Calculated properties

RPBE//r2SCAN+rVV10 predicts that the reaction O-W(NtBu)2(NMe2)* + O3 → O-W(NtBu)2(NMeCH2-OOOH)* (oxidant's insertion; following O-H* + W(NtBu)2(NMe2)2 → O-W(NtBu)2(NMe2)* + HNMe2; the grafted W is bonded to one O of the surface) on hydroxylated α-cristobalite SiO$_2$(101) with 4.9 single silanols per nm² (1.63 nm² slab cell) (remark: not checked against measurements; an electron probably moves on adsorption; the surface has already gained unpaired spins) has an E$_{ads}$ of the unreacted molecule (negative = bound) of 0.47 eV.

RPBE//r2SCAN+rVV10 gives the etch step (*Si)2(*SiI)SiI + HF(g) → (*Si)2SiIF + *SiHI (HF breaking the Si-Si dimer bond) on silicon (100) surface in the 2×1 reconstruction with one iodine atom at each end of every dimer (periodic slab with a lateral area of 1.18 nm²) (remark: not checked against measurements; includes the strain of a crowded layer) an adsorption energy ΔE$_{ads}$ of the unreacted species (more negative = more strongly bound) of -0.06 eV and an E(product) − E(separated reactants) of 0.92 eV.

r2SCAN+rVV10 gives the reaction SnCl2(g) → SnCl2* (addition to dangling bonds; the Sn atom bridges the two sites) at neighbouring atoms of two dimers in one row (bare Ge and bare Ge) on clean Ge(001)-(2×1) surface (2.56 nm² slab cell) (remark: not checked against measurements; one of the step's bonds has already formed) an E$_{ads}$ of the unreacted molecule (negative = bound) of -2.15 eV.